DFT results

r²SCAN+rVV10 gives Br<sub>4</sub>Cs<sub>2</sub>Hg (P2<sub>1</sub>/c) a mean Bader charge (Cs) of 0.86 e, a mean Bader charge (Hg) of 0.65 e and a mean Bader charge (Br) of -0.59 e. r²SCAN gives Br<sub>3</sub>Na<sub>7</sub>O<sub>2</sub> (I4/mmm) a mean Bader charge (Na) of 0.85 e, a mean Bader charge (O) of -1.61 e and a mean Bader charge (Br) of -0.91 e. r²SCAN+rVV10 gives BiCrTe2 (R-3m) a mean Bader charge (Bi) of 0.26 e, a mean Bader charge (Cr) of 0.99 e and a mean Bader charge (Te) of -0.62 e. r²SCAN+rVV10 predicts that Br<sub>4</sub>HgSnTl<sub>2</sub> (C2/m) has a mean Bader charge (Tl) of 0.66 e, a mean Bader charge (Hg) of 0.02 e, a mean Bader charge (Sn) of 1.19 e and a mean Bader charge (Br) of -0.63 e. r²SCAN predicts that Al<sub>2</sub>Er (Fd-3m) has a mean Bader charge (Er) of 1.27 e and a mean Bader charge (Al) of -0.64 e. r²SCAN predicts that CuSe<sub>3</sub>TlZr (Cmcm) has a mean Bader charge (Tl) of 0.64 e, a mean Bader charge (Cu) of 0.33 e, a mean Bader charge (Zr) of 2.01 e and a mean Bader charge (Se) of -1.00 e. r²SCAN+rVV10 predicts that Br<sub>6</sub>LiNaZn<sub>2</sub> (C2/c) has a mean Bader charge (Na) of 0.87 e, a mean Bader charge (Li) of 0.92 e, a mean Bader charge (Zn) of 1.04 e and a mean Bader charge (Br) of -0.65 e. r²SCAN gives Pd<sub>2</sub>Pt<sub>9</sub>Zn (P4/mmm) a mean Bader charge (Pd) of 0.18 e, a mean Bader charge (Pt) of -0.13 e and a mean Bader charge (Zn) of 0.82 e.